Calculated properties

[GGA-PBE] hexagonal La2O3 (P-3m1), neutral O vacancy (4-fold site), 30-atom cell, O-rich: E_f = 6.43 eV
[r²SCAN] zircon lutetium orthovanadate, (110)-oriented surface, film 10.0 angstroms in thickness: surface energy σ = 0.96 J m⁻²
[r²SCAN] SnGe3 (R3m): cell parameter a = 4.179 Å, unit-cell parameter c = 20.50 Å
[r2SCAN+D4] BiSbTe3 (P-1), neutral Te vacancy (V_Te) (next to 3 Bi and 3 Sb), 30 atoms/cell: computed largest spacing between adjacent energy levels near the Fermi level = 0.264 eV, computed gap between the highest occupied and lowest unoccupied levels = 0.264 eV